Within r2SCAN+rVV10 with HSE06 band edges, interstitial Pd in stibnite S3Sb2 (space group Pnma) (remark: a lower state may be missing; such peaks were too low in GaN) is found to have an emission peak energy for radiative hole capture in charge state -2 of 0.70 eV. One He atom in a-Y2O3 (at one cell's bottleneck, in a ring of 4 Y and 4 O atoms, centred 2.01 Å from the nearest atom of the undisturbed glass, closest contact He to O 2.20 Å) was studied in transition-state theory on r2SCAN+rVV10 (remark: not checked against measurements; a learned potential made the glass; uncertain by an order of magnitude or more; a real film may be far more permeable), where its log₁₀[P/(mol m⁻¹ s⁻¹ Pa⁻¹)] (that cell, dilute gas, 25 °C) equals -25.0, its log₁₀[P/(mol m⁻¹ s⁻¹ Pa⁻¹)] (that cell, dilute gas, 200 °C) equals -20.6 and its log₁₀[P/(mol m⁻¹ s⁻¹ Pa⁻¹)] (that cell, dilute gas, 400 °C) equals -18.4. Substitutional Os on the Si site in quartz (O2Si) (space group P3_221) (charge +2, spin 1, about C2 symmetry, nucleus: O with 2 Si at 1.58 to 1.63 Å, 4.1 Å from the atom with the most spin, mean of 2 alike) was studied in r2SCAN on HSE06 geometries (remark: the ground state is unsure; in a test radical the isotropic part was over 25% off the all-electron value), where its isotropic hyperfine parameter a for ¹⁷O equals -1.11 MHz and its anisotropic ¹⁷O hyperfine coupling constant b (A∥ = a + 2b) equals -0.54 MHz. Within ωB97M(2) with measured sublimation enthalpies, the reaction Ir(acac)(CO)2(g) + 27/2 O3(g) → Ir(s) + 7 CO2(g) + 27/2 O2(g) + 7/2 H2O(g) (acac: acetylacetonate) (remark: the same calculation in ωB97M-V missed its lab check) is found to have an enthalpy of reaction at 298 K of -54.29 eV. A Ga atom (bonded to 4 O; 3.90 Å from the defect) at an O vacancy holding one H (charge +1; as H on metal; the missing O was bonded to 3 Ga; nearest metals Ga at 1.9 Å, Ga at 2.0 Å, Ga at 2.4 Å, Ga at 2.8 Å and Ga at 3.6 Å) in amorphous Ga2O3 was studied in LAK on r2SCAN geometries (remark: such values missed their lab check; a learned potential made the glass), where its ⁷¹Ga C_Q equals -11.0 MHz. A surface Ta atom (bonded to 5 N and H, and to C of the adsorbate; 0.6 Å below the adsorbate-free surface's top heavy atom; one of 2 alike) beside intact adsorbed AlEt3 on bare cubic TaN(100), distorted (coverage 0.65 per nm²) was studied in r2SCAN+rVV10 (remark: the thin slab distorts; the surface is metastable, as it has a lower form), where its minimum bond distance r_min(Ta–N) equals 2.21 Å, its distance from Ta to its farthest bonded N neighbor equals 2.33 Å, its Ta–H bond length equals 2.23 Å and its d(Ta–C_ads) equals 2.66 Å. The band of the Si-N stretch of NH2 bonded to Si (one mode per cell) at the reacting site after the step N-H* + SiMe2(NMe2)2 → N-SiMe(NMe2)2* + CH4 on (0001) surface of β-Si3N4 bearing 6.0 NH2 and 6.0 NH per square nanometer (1.5 nm² cell) was studied in r2SCAN+rVV10 (remark: such values missed their lab check in r2SCAN+rVV10; the product may have lower forms), where its wave number (harmonic) equals 849 cm^-1 and its harmonic freq. (deuterated, H → D) equals 812 cm^-1. Within harmonic transition-state theory on optB88-vdW//rev-vdW-DF2, H transfer to the surface (SiHCl3* → SiCl3* + H*) on the Si-terminated (112) slab of tetragonal WSi2 with a preadsorbed Br layer of 6.4 atoms nm⁻² (1.24 nm² cell) (remark: the same calculation in rev-vdW-DF2 missed its lab check on clean surfaces' barriers; the layer has a lower arrangement that the search missed; the barrier may be too high, as the path starts above the reactants' lowest state; the surface itself rearranges; the layer rearranges into a higher form than its reference, and a lower one may exist; may be too fast, as any rise to the separated fragments isn't counted) is found to have a log10 of the reactive uptake coefficient at 300 °C, excluding site blocking by the layer of -13.5. Within HSE06 ΔSCF on r2SCAN geometries, substitutional Y on the La site paired with substitutional Zr on the La site in hexagonal La2O3 (charge +1, on the O site with 4 La at 2.37 to 2.45 Å, atom: O with 1 Zr at 2.18 Å, 1 Y at 2.52 Å and 4 La at 2.67 to 3.23 Å, 2.2 Å from the defect) (remark: such values missed their lab check) is found to have a ΔEB(O 1s) relative to the same site in the perfect lattice of 0.52 eV and an O 1s XPS chemical shift vs. the mean of all oxygen sites in the defect-free crystal of 0.26 eV. Within HSE06 on r2SCAN geometries, a Ga atom (bonded to 5 O; 3.87 Å from the defect) at interstitial H (charge -1; as a hydroxyl; nearest metals Ga at 2.4 Å, Zn at 2.5 Å, Ga at 2.8 Å, In at 2.8 Å and Zn at 3.0 Å) in amorphous In-Ga-Zn oxide (In:Ga:Zn = 1:4:1) (remark: such values missed their lab check; a learned potential made the glass; metals trap two of the electrons, and in HSE06 such forms are almost never as stable as charge +1) is found to have a ⁷¹Ga C_Q of -7.8 MHz. Within DD-RSH-CAM, interstitial Au in Al2MgO4 spinel (space group Fd-3m) is found to have a distance between Au and its nearest neighbor O in the +5 charge state of 1.92 Å, a distance between Au and its nearest neighbor O in the +4 charge state of 1.95 Å, a distance between Au and its nearest neighbor O in the +3 charge state of 1.84 Å, a distance between Au and its nearest neighbor O in the +2 charge state of 1.86 Å, a distance between Au and its nearest neighbor O in the +1 charge state of 1.88 Å and a distance between Au and its nearest neighbor O in the -1 charge state of 2.25 Å. Within r2SCAN+rVV10, a van der Waals heterostructure of monolayer GaSe on polar monolayer Al2Se3 (α-In2Se3 structure) (1×1 on 1×1 cells, the polar layer strained to fit, the polar layer's dipole towards GaSe, which lies on its fourfold side) (remark: not checked against measurements) is found to have a VBM with respect to the top-side vacuum level (at 0.24 of the way from Γ to M) of -4.984 eV, a fraction of the VBM probability density in layer 1 from the bottom of 100 %, a fraction of the VBM probability density in layer 2 from the bottom of 0.00 %, an E_CBM(Γ) − E_vac (top side) of -3.531 eV, a projected weight of the lowest-energy conduction band state on layer 1 from the bottom of 6 % and a projected weight of the lowest-energy conduction band state on layer 2 from the bottom of 94 %. the reaction of W(CH3)5Cl with HCl to form W(CH3)4Cl2 and CH4 in the gas phase was studied in ωB97X-D3(BJ), where its ΔS‡ (298 K, 1 bar, singlet path, vs. separated reactants) equals -170.5 J/(mol K) and its ΔZPVE from the separated reactants to the singlet TS equals 8.7 kJ/mol. Substitutional In on the Hf site paired with substitutional In on the Hf site in monoclinic HfO2 (space group P2_1/c) (charge -1, spin 1/2, about C1 symmetry, nucleus: Hf with 7 O at 2.04 to 2.22 Å, 2.12 Å from the atom with the most spin) was studied in PBEsol on HSE06 geometries (remark: this charge is never the stable one; the isotropic part lacks core polarization), where its Hf-177 isotropic HFCC equals -14.5 MHz and its axial part (A∥ − A_iso)/2 of the ¹⁷⁷Hf hyperfine tensor equals -0.38 MHz. AlN (space group P63mc) with 1.39% Ge occupancy of the Al sites (6.7×10²⁰ Ge atoms per cm³) (periodic array of neutral dopants, at the undoped r2SCAN lattice, no spin-orbit coupling) was studied in TASK on r2SCAN geometries (remark: not checked against measurements), where its calculated centroid of the majority-spin Ge s-derived in-gap level, measured from the valence band maximum equals 4.25 eV, its calculated bottom of the majority-spin germanium s level in the gap above the valence band edge equals 4.18 eV, its calculated upper edge of the majority-spin Ge s in-gap level relative to the VBM equals 4.28 eV, its majority-spin in-gap Ge s level occupation equals 100 % and its Ge-projected weight of the majority-spin Ge s level within the bandgap equals 36 %. Within r2SCAN meta-GGA, a single O atom inserted into amorphous W50Si20N30 (in one cell, at the highest saddle of the easiest endless path, with nearby atoms Si 1.67, W 2.08, W 2.09, W 2.58 Å away) (remark: a learned potential made the glass) is found to have a Bader atomic charge q(O) of -1.55 e, a rough estimate of the partial volume of oxygen of 9.2 Å³ and a max. displacement u_max of the host atoms (reached by N) of 0.26 Å. Within r2SCAN meta-GGA, a Ga atom (bonded to 4 O; to 5 O without the defect; 2.17 Å from the defect) at an O vacancy (charge +2; the missing O was bonded to 1 In, 1 Ga and 2 Zn; nearest metals Ga at 2.2 Å, Zn at 2.2 Å, Zn at 2.3 Å, In at 2.5 Å and Zn at 2.9 Å) in a-In–Ga–Zn–O with cation ratio In:Ga:Zn = 1:3:6 (remark: not checked against measurements; a learned potential made the glass; without the cell's charged background, about 0.2 eV higher per unit of positive charge; with the core hole its sign may differ) is found to have an initial-state Ga 1s core-level binding energy shift relative to the Ga average in the defect-free film of 0.10 eV and an initial-state gallium 1s core-electron binding energy minus that of the same atom without the defect of 0.16 eV. Within DD-r2SCAN, substitutional Be on the Ga site paired with substitutional Sc on the Ga site in wurtzite GaN (net spin 1 μB at charge 0 and 0 μB at charge -1) (remark: such values missed their lab check) is found to have a 1D effective phonon energy ħΩ, charge 0, 0/-1 CCD of 36 meV, a relaxation energy in charge state -1, from the equilibrium geometry of charge state 0 of 1.13 eV, a Huang–Rhys factor for lattice relaxation after the charge-state change 0 → -1, evaluated in charge state -1 of 24, a 1D effective phonon energy ħΩ, charge -1, 0/-1 CCD of 44 meV and a photoluminescence linewidth at 0 K for recombination of a conduction-band electron with the defect in charge state 0 of 0.44 eV. Within B3LYP-D4/C-PCM, the third transition state in the aqueous cleavage of the Si-N bond of Si(OPO(OH)2)(OH)2-NHSiH3 (a cluster model of nitride in phosphoric acid) by two HF (3 further explicit waters, etchant at 1 mol/L, its parts already together, associative path; at this point: Si-N breaks) is found to have a Si–N_LG distance (LG: leaving group) of 2.486 Å and an imaginary frequency (absolute value) of 136 cm^-1. acid hydrolysis of the Sn–N bond by aqueous H3O⁺ in the SnF3-NHSn(OH)3 cluster model of an oxidized tin nitride surface (3 further explicit waters, etchant at 1 mol/L, hydrolysis) was studied in LC-ωPBE-D3(BJ)/SMD//B3LYP-D4 (remark: this method missed its lab check; the change with temperature is unreliable; the metal has fewer neighbors than in many solids, so may react far more easily than its film; the metal may hold too few waters; ωB97M-V's barriers on metals are below measured ones; forms with a further bridge, which can be much lower, were left out), where its log10 of the Eyring rate constant per bond (s⁻¹) at 80 °C and 1 M etchant equals -1.2 and its log10 of the Eyring rate constant per bond (s⁻¹) at 160 °C and 1 M etchant equals 1.4. Within r2SCAN+rVV10, ClF3 adsorbed on bare Al(111) (coverage 0.91 per nm², reacted: split into Cl (on Al) and 3 × F (on Al), 3 Cl-F bonds opened) (remark: some Bader basins are ill defined) is found to have a total Bader charge on the initial adsorbate atoms of -3.72 e. Interstitial Li in α-BeO (in the lowest form on its migration path) was studied in HSE06 hybrid DFT (remark: not checked against measurements), where its lowest eigenvalue of the elastic dipole tensor in charge state +1, with the Fermi level at the VBM (positive for lattice expansion) equals 5.9 eV, its middle principal elastic dipole moment at charge +1, Fermi level at VBM (sign convention: positive expands the crystal) equals 5.9 eV and its most positive principal value of the elastic dipole tensor for charge state +1, Fermi level pinned at the VBM (positive for an expansive defect) equals 9.5 eV. Within r2SCAN+rVV10, a slab model of the orthorhombic Pca21 Hf0.5Zr0.5O2 (100) surface (free-standing, 6 cation layers) (polar axis c, Hf and Zr in alternate planes, 1×2 cell, bare, doped with 2 In for Hf and 1 O vacancy per 51 Å² cell, dopants in the middle layers) (remark: not checked against measurements; the doped film is only metastable; the k-mesh can miss a band edge) is found to have an ionization potential, face with the higher vacuum level before doping of 7.47 eV, an IE at the face with the lower vacuum level in the undoped film of 7.65 eV, an EA of the face with the higher vacuum level before doping of 3.82 eV, an electron affinity at the face with the lower vacuum level before doping of 3.99 eV and a calculated band gap (counting any surface states) of 3.65 eV. Within DD-r2SCAN, substitutional Tc on the Al site in alpha-Al2O3 (space group R-3c) (net spin 1 μB at charge -1 and 0 μB at charge -2) (remark: a lower electronic state was found; such values missed their lab check) is found to have an Eem^vert (e⁻ capture, initial q = -1) of 0.86 eV, a vertical photoionization energy for electron emission from charge state -2 of 3.44 eV, a vertical optical emission energy, defect to valence band, charge -2 before capture of 6.71 eV and a vertical photoionisation energy for hole release from charge state -1 of 9.29 eV. Substitutional N on the As site paired with interstitial H in zincblende AsGa (space group F-43m) (net spin 1 μB at charge 0 and 0 μB at charge -1, in a metastable form at charge -1) was studied in r2SCAN meta-GGA (remark: one charge would lose its carrier to a band; this method missed its lab check), where its acceptor ionization energy (0/−) equals 1.10 eV and its (0/−) defect level below the bottom of the conduction band equals -0.14 eV. Substitutional Ru on the Ni site in Ni2Si (space group Pnma) (the lowest of the inequivalent sites, rich limits set by the pure elements or spontaneous vacancies, ignoring other compounds) was studied in r2SCAN meta-GGA (remark: not checked against measurements), where its solution energy of Ru under Ni-rich conditions, relative to bulk Ru equals 0.07 eV and its solution energy of Ru under Si-rich conditions, relative to bulk Ru equals -0.72 eV. Within RPBE//rev-vdW-DF2, the elementary step AlHI* → AlI* + H* on D0₂₃-type ZrAl3(110) with Al termination (remark: this method puts whole depositions too far uphill) is found to have a reaction energy for separately adsorbed reactants and products of 0.07 eV. (0001)-oriented wurtzite Ga0.67Sc0.33N between shorted (111)-oriented iridium electrodes (8 cation planes thick, ordered alloy with zigzag chains of the rarer cation, fcc Ir strained to fit the film, abrupt single-domain model, planes counted from the interface that the polarization points away from) was studied in r2SCAN+rVV10 (remark: not checked against measurements), where its mean net Bader charge on the cations of cation layer 7 equals 1.69 e and its mean net Bader charge on the cations of cation layer 8 equals 1.55 e. Within LAK on r2SCAN geometries, an O atom (bonded to 1 In and 3 Zn; 2.64 Å from the defect) at an O vacancy (charge 0; the missing O was bonded to 1 In and 3 Zn; nearest metals Zn at 1.3 Å, Zn at 1.5 Å, Zn at 2.1 Å, In at 2.6 Å and In at 3.4 Å) in amorphous In-Zn-O with In:Zn = 1:5 (remark: such values missed their lab check; a learned potential made the glass; includes a lasting rearrangement of the glass) is found to have a C_Q(¹⁷O) of -3.12 MHz. the aqueous oxidation of the Si-B bond of Si(OH)3-BH3⁻ (a cluster model of boron-doped silicon) by HO2⁻ (3 further explicit waters, etchant at 1 mol/L, one-step oxidation) was studied in PBE0-D3(BJ)/SMD//B3LYP-D4 (remark: this method missed its lab check; the change with temperature is unreliable; continuum solvation is poor at so high a charge), where its log10 of the Eyring rate constant per bond (s⁻¹) at 80 °C and 1 M etchant equals 0.1. Cleavage on the (111) plane of Ge (space group Fd-3m) (cut between atomic planes 2.46 Å apart) was studied in r2SCAN meta-GGA (remark: not checked against measurements), where its Griffith work of fracture after relaxation in a 1×1 in-plane cell (both fracture surfaces together) equals 2.45 J/m2, its rigid W_sep (both faces together, unrelaxed) equals 2.47 J/m2, its ideal cleavage strength (rigid separation) equals 16.9 GPa, its displacement jump at peak traction equals 0.6 Å and its unrelaxed work of separation per bond broken equals 2.16 eV. oxygen-deficient ferroelectric o-phase Hf0.5Zr0.5O2 (Pca2_1), uncompensated, O-site vacancy fraction 3.12% ((111) film at 0% biaxial strain, one quasi-random Hf16Zr16O62 cell, uniform polarization reversal with oxygen crossing the cation planes, through Pbcm) was studied in DFT-LDA (remark: not checked against measurements), where its energy barrier for polarization reversal equals 130.9 meV per formula unit, its energy of the polarization-reversed state with respect to the starting state, for a fixed dopant arrangement equals 1.6 meV per formula unit and its switched charge density along c divided by two (Ps) equals 64.5 μC/cm2.